DFT results

HfO$_2$(-111) (monoclinic, fluorinated, F coverage 18.3 nm⁻²), surface F atom (bonded to Hf, and to Zr of the adsorbate; 0.6 Å below the adsorbate-free surface's top heavy atom) beside intact adsorbed ZrCl4, θ = 0.76 nm⁻² by r2SCAN+rVV10 (remark: the surface is metastable, as it has a lower form; partly dissociated, with a bond stretched by over 18%) => fluorine–hafnium bond length 1.98 Å, length of the F-Zr bond to the adsorbed species 2.62 Å